DFT results

TiC (Fm-3m), Sb migration by the interstitial mechanism; r2SCAN; net atomic charge of Sb from Bader analysis, lowest-energy state: -0.20 e; magnetic moment of the antimony atom in the minimum-energy configuration: 0 Bohr magnetons; ΔV_rel (ground state): 27.5 Å^3; minimum Sb-C distance in the ground state: 2.14 Å; minimum Sb-Ti distance in the ground state: 2.42 Å
zinc-blende GaSb (F-43m), Ga on Sb's site next to Te on Sb's site, charge -1, atom: Sb with 4 Ga at 2.64 to 2.69 Å, 4.3 Å from the defect; r2SCAN; Sb Bader charge q (ground state): -0.32 e; Sb Bader charge variation ΔQ with respect to the perfect lattice: -0.01 e
Ti3SiC2 (P6_3/mmc), single additional Sb atom, in a Si site, the original Si pushed off it; r2SCAN; q_Bader(Sb): -0.94 e; local magnetic moment on Sb: 0 Bohr magnetons; Ω_rel: 16.4 Å^3; shortest Sb-Ti interatomic distance: 2.74 Å; shortest Sb-Si interatomic distance: 3.13 Å
Ti2CN (I4_1/amd), Sb diffusing by the vacancy mechanism, ordered alloy, substitutional on the Ti site, paired with a Ti vacancy; r2SCAN; net atomic charge of Sb from Bader analysis, lowest-energy state: 2.13 e; magnetic moment of the antimony atom in the minimum-energy configuration: 0 Bohr magnetons; ΔV_rel (ground state): 4.6 Å^3; minimum Sb-C distance in the ground state: 2.10 Å; minimum Sb-N distance in the ground state: 2.17 Å